First-principles data

tetragonal Sc<sub>8</sub>Ta (I4/mmm, #139), neutral native Sc interstitial (Sc<sub>i</sub>), 27-site supercell; HSE06 hybrid DFT; density of states N(E) averaged over approximately E<sub>F</sub> ± 0.4 eV: 0.872 states/eV per atom